Calculated properties

Within r2SCAN, a neutral vacancy on the B sublattice (site 1 of 3) in B5 H3 O11 Sr2 in #5 (pure-element reservoirs, 42-atom supercell) is found to have an E_f of 10.98 eV. Within r2SCAN, ordered TiNbSi1.25Ge0.75 in #6 is found to have a lattice constant a of 8.827 Å, a lattice parameter b of 3.587 Å and a cell parameter along the c axis of 8.857 Å.